Computed values

- TaNb3AsP3 in Pmm2: GGA-PBEsol (remark: doubtful) density of electronic states g(E) within roughly 0.2 eV on either side of the Fermi level 0.116 states/eV per atom
- PtNi3Al4 in Pm: r²SCAN+rVV10 density of electronic states g(E) within roughly 0.2 eV on either side of the Fermi level 0.335 states/eV per atom